Calculated properties

When an O atom (bonded to 3 In and 1 Ga at 1.96 to 2.23 Å) in underdense amorphous InGaZnO4 of density 5.53 g/cm³ (quenched sample no. 8, free of defects) is calculated with r2SCAN (remark: such values missed their lab check; a learned potential made the glass), the ¹⁷O C_Q is -1.85 MHz and the EFG asymmetry parameter η is 0.27.